Calculated properties

Task: estimate the r2SCAN ΔSCF on r2SCAN+rVV10 geometries result for a surface Cu atom (bonded to 9 Cu, and to Cl and Ta of the adsorbate; 0.1 Å above the adsorbate-free surface's top heavy atom; one of 3 alike) beside the adsorbed product of the step TaCl5 → TaCl4* + Cl* on clean Cu(111) surface (θ = 1.14 nm⁻²) (remark: its lab check passed, but had no case like this; the product may have lower forms).
Answer: EB(Cu 2p3/2) (EF = 0, calibrated to one experimental line) 932.64 eV, ΔEB(Cu 2p3/2) relative to the substrate line -0.16 eV, Cu 2p3/2 XPS shift due to initial-state effects, measured from the substrate's own peak -0.19 eV and core-hole screening contribution to the Cu 2p3/2 BE shift relative to the substrate signal 0.03 eV

Q: What does PBEsol ΔSCF on r2SCAN+rVV10 geometries give for a surface Cu atom (bonded to O, and to O of the adsorbate; 0.6 Å below the adsorbate-free surface's top heavy atom) beside intact adsorbed HCOOH on bare Cu₂O(111) surface (θ = 0.81 nm⁻²) (remark: its lab check passed, but had no case like this; another termination may be more stable; the surface is metastable, as it has a lower form; partly dissociated, with a bond stretched by over 18%; includes a rearrangement of the slab; its calibration, in a metal, may not carry over; less sure for a transition metal in a compound)?
A: The Cu 2p3/2 BE (vs. E_vac of the adsorbate-free surface, one-point calibration to experiment) is 937.62 eV.